DFT results

CHC(O)O/Ir(111) adsorption system by rev-vdW-DF2 → minimum adsorbate–surface C–Ir distance 2.08 angstrom, minimum adsorbate–surface O–Ir distance 2.00 angstrom, d(C–H) in the adsorbate 1.10 angstrom, C–C bond length in the adsorbate 1.51 angstrom, longest intra-adsorbate C-O bond length 1.34 angstrom